Within HSE06, tetragonal GaAlTeO6 (space group P4_2nm) is found to have an E_form of -1.87 eV atom⁻¹.

Within PBEsol, tetragonal LiCa3La3Mg6Au8Te6 (space group P4/nmm) is found to have an E_form of -1.02 eV atom⁻¹.

Within HSE06, cubic actinium phosphide (space group Fm-3m) is found to have an E_form of -1.70 eV atom⁻¹.

orthorhombic La2CuSbS5 (space group Pnma) was studied in r²SCAN+rVV10, where its E_form equals -1.52 eV atom⁻¹.

triclinic Hg4As3P5 (space group P1) was studied in r²SCAN+rVV10, where its E_form equals 0.01 eV atom⁻¹.

r-BN (space group R3m) was studied in r²SCAN+D4, where its E_form equals -1.40 eV atom⁻¹. As measured, BN (R3m) has a formation enthalpy of -247.6 kJ/mol (r-BN (rhombohedral), 298 K, derived from measured w-BN to r-BN transformation enthalpy, transformation enthalpy calorimetry).

tetragonal Nb2Si3Sb (space group P4mm) was studied in PBEsol, where its E_form equals -0.52 eV atom⁻¹.

tetragonal BaSrF4 (space group I4_1/amd) was studied in r2SCAN, where its E_form equals -4.20 eV atom⁻¹.